DFT results

HSE06 hybrid DFT predicts that Mn<sub>Si</sub> in β-SiC (3C polytype, charge 0, spin 3/2, about Cs symmetry, nucleus: C with 3 Si at 1.87 to 1.89 Å and 1 Mn at 1.97 Å, 1.97 Å from the atom with the most spin, mean of 2 alike) has an isotropic ¹³C hyperfine coupling a of -22.8 MHz, an axial ¹³C hyperfine coupling b (A∥ = a + 2b) of -4.86 MHz, a net spin on the atom (in its Voronoi cell) of -0.179 electrons, a net s spin on the atom (in its PAW sphere) of -0.013 electrons and a net p spin on the atom (in its PAW sphere) of -0.118 electrons.
PBEsol on HSE06 geometries predicts that the Ge<sub>C</sub>–Mg<sub>C</sub> pair in cubic diamond (C) (charge +1, spin 1/2, about Cs symmetry, nucleus: C with 3 C at 1.47 to 1.64 Å, 1 Mg at 1.83 Å and 1 Ge at 2.35 Å, 3.01 Å from the atom with the most spin, mean of 2 alike) has an isotropic ¹³C hyperfine coupling a of 6.07 MHz, an axial ¹³C hyperfine coupling b (A∥ = a + 2b) of 5.27 MHz and a net spin on the atom (in its Voronoi cell) of 0.042 electrons.